1. Al3Ga3Sr4O12Te (P-43n): r²SCAN D_calc 3.71 g/cm³, decomposition energy (negative if stable) 22 meV per atom, cohesive energy 5.53 eV atom⁻¹
2. In7Te10 (R32): r2SCAN+rVV10 D_calc 5.59 g/cm³, decomposition energy (negative if stable) -8 meV per atom, cohesive energy 2.99 eV atom⁻¹
3. Cu2TiGa (Fm-3m): r2SCAN+rVV10 D_calc 7.75 g/cm³, decomposition energy (negative if stable) 16 meV per atom, cohesive energy 4.33 eV atom⁻¹, density of states at the Fermi energy 0.39 per eV per atom
4. HfTiZnB2 (Amm2): r²SCAN D_calc 8.59 g/cm³, decomposition energy (negative if stable) 21 meV per atom, cohesive energy 5.73 eV atom⁻¹, density of states at the Fermi energy 0.23 per eV per atom
5. thorium dicarbide (I4/mmm): vdW-DF3-opt2 D_calc 9.34 g/cm³, decomposition energy (negative if stable) 21 meV per atom, density of states at the Fermi energy 0.46 per eV per atom; vs observed: ThC2 (monoclinic, C2/c): density = 8.96 g/cm³
6. ScCo3O6 (C2/m): r²SCAN D_calc 5.33 g/cm³, decomposition energy (negative if stable) 37 meV per atom, cohesive energy 5.45 eV atom⁻¹
7. Pd2YbLa2 (Cmmm): PBE D_calc 7.70 g/cm³, decomposition energy (negative if stable) 31 meV per atom, cohesive energy 4.17 eV atom⁻¹, density of states at the Fermi energy 0.90 per eV per atom
8. mercury thiogallate (Fd-3m): r²SCAN D_calc 5.47 g/cm³, decomposition energy (negative if stable) 122 meV per atom, cohesive energy 3.12 eV atom⁻¹; vs observed: HgGa2S4 (chalcopyrite type, I-4): density = 4.95 g/cm³
9. aluminum orthophosphate (C2/c): r2SCAN+rVV10 D_calc 2.74 g/cm³, cohesive energy 5.98 eV atom⁻¹; vs observed: AlPO4 (rhombohedral): density = 2.56 g/cm³ (298 K)
10. NaLi(NO3)2 (P21/c): r²SCAN D_calc 2.37 g/cm³, decomposition energy (negative if stable) 6 meV per atom, cohesive energy 3.94 eV atom⁻¹
11. calcium magnesium tungstate (R-3): r²SCAN D_calc 5.49 g/cm³, decomposition energy (negative if stable) 23 meV per atom, cohesive energy 6.08 eV atom⁻¹
12. Hg6Er2Ca (P6/mmm): r²SCAN D_calc 12.35 g/cm³, decomposition energy (negative if stable) 19 meV per atom, density of states at the Fermi energy 0.42 per eV per atom
13. Ta2ZrCaN4 (P-3m1): PBEsol D_calc 10.04 g/cm³, density of states at the Fermi energy 0.08 per eV per atom
14. MoWO6 (Pc): r2SCAN+rVV10 D_calc 6.04 g/cm³, cohesive energy 6.14 eV atom⁻¹
15. RhNaH3 (Pm-3m): PBEsol D_calc 5.00 g/cm³, density of states at the Fermi energy 0.14 per eV per atom
16. PaUCo2 (P2221): r²SCAN D_calc 15.22 g/cm³, decomposition energy (negative if stable) 11 meV per atom, cohesive energy 5.48 eV atom⁻¹, density of states at the Fermi energy 1.01 per eV per atom
17. matlockite-type calcium bromide fluoride: r2SCAN+rVV10 D_calc 3.89 g/cm³, decomposition energy (negative if stable) -42 meV per atom, cohesive energy 4.86 eV atom⁻¹
18. AsIO2F4 (C2): r2SCAN+D4 D_calc 4.46 g/cm³, decomposition energy (negative if stable) -1 meV per atom
19. CsRbNb2O6 (R3m): r²SCAN D_calc 5.72 g/cm³, decomposition energy (negative if stable) 112 meV per atom, cohesive energy 5.75 eV atom⁻¹
20. CsBiF6 (R-3): r2SCAN+rVV10 D_calc 5.34 g/cm³, decomposition energy (negative if stable) -123 meV per atom, cohesive energy 3.53 eV atom⁻¹
21. BiLaO2Cl2 (P4mm): r²SCAN D_calc 6.49 g/cm³, decomposition energy (negative if stable) 12 meV per atom, cohesive energy 4.87 eV atom⁻¹
22. SnTl2As2Se6 (P-3): rev-vdW-DF2 D_calc 6.03 g/cm³, decomposition energy (negative if stable) 1 meV per atom
23. Al2CuKSeS3 (Ama2): r2SCAN+rVV10 D_calc 2.90 g/cm³, decomposition energy (negative if stable) 94 meV per atom, cohesive energy 4.17 eV atom⁻¹
24. PtNa2Br4 (I4/m): rev-vdW-DF2 D_calc 4.66 g/cm³, decomposition energy (negative if stable) 72 meV per atom